[constrained RPA (on PBEsol's bands without spin)] CuGeO3 in Cc: on-site Coulomb repulsion U in the frontier d bands from constrained RPA = 2.1 eV, cRPA U/W ratio of the frontier d bands = 1.25, ion-to-ion electron-transfer cost over the orbitals' spread due to hopping = 1.30
[r²SCAN] CrWF6 in R3: r2SCAN-calculated anisotropy field Ba = 95.1 T, r²SCAN magnetic hardness parameter = 8.75, theoretical maximum energy product (r2SCAN) = 77 kJ/m³, magnetisation μ_0M computed with the r²SCAN functional = 0.62 T